First-principles data

* NaAuC2 (P4/mmm), (110) surface, 5.3 Å film: PBEsol+D3 ionization potential 5.69 eV
* monoclinic lutetium tantalate(001) (C2/m), slab thickness = 13.4 Å: r²SCAN ionization potential 7.73 eV
* orthorhombic CdZn₄S₂Se₃(100) (Imm2), slab thickness = 3.9 Å: r2SCAN+D3(BJ)-ATM ionization potential 6.08 eV
* orthorhombic MgB₂C₂(001) (Pnnm), slab thickness = 6.9 Å: r²SCAN ionization potential 5.11 eV